{"compound": "monoclinic AmCs2S3", "space_group": "C2/m", "method": "r2SCAN+rVV10", "formation energy [eV/atom]": -1.53}
{"compound": "tetragonal SnK", "space_group": "I4_1/acd", "system": "119Sn Mössbauer spectrum", "method": "DFT (r2SCAN)", "isomer shift against CaSnO3 or SnO2 (Sn) [mm/s]": 2.31, "quadrupole splitting (Sn) [mm/s]": 0.49, "field gradient Vzz (Sn) [×10²¹ V/m²]": -5.48, "field gradient's asymmetry (Sn)": 0.72}